Calculated properties

We ran r²SCAN+rVV10 on the clean Pd(111) surface after uptake of 3.8 H atoms/nm² (0.79 nm² surface cell) (remark: from a provisional projection; its electronic state is in doubt; r2SCAN+rVV10's magnetism here may be an artefact) and found that its mean hydrogen–palladium ICOHP for added hydrogen bound to 3 palladium atoms in a face-centered cubic hollow site is -1.70 eV and its mean ICOBI per H–Pd bond for H adsorbed in an fcc hollow and coordinated to 3 Pd is 0.25.